Computed values

crystal	space group	system	functional	result	measured
Ca2Sb2O7 (calcium pyroantimonate)	Fd-3m	-	DD-r2SCANH	calculated widest band gap in the vicinity of the Fermi level 2.635 eV; calculated energy gap between occupied and unoccupied states 2.635 eV	Ca2Sb2O7 (Imma): band gap 4.02 eV
NbOBr2	-	In substituting for Nb in a sheet, 1 in 8	LDA	EA 5.39 eV	-